Calculated properties

Hf2VS2Se4 (P-3m1), +1.6% uniaxial strain along [0001], other dimensions held by HSE06+D3(BJ) => maximum spin magnetic moment on a single atom 1.317 μ_B, strain energy per atom 0.900 meV per atom, uniaxial tensile stress (negative in compression) 0.815 GPa